Calculated properties

Calculations on K2Mo3O10 (C2/c) with G0W0@r²SCAN yield a calculated excess of the least direct gap over the band gap by G0W0, before the exciton of 0.02 eV.
With G0W0@r²SCAN, we obtain for SnGeO4 (Cmmm) a calculated excess of the least direct gap over the band gap by G0W0, before the exciton of 0.00 eV.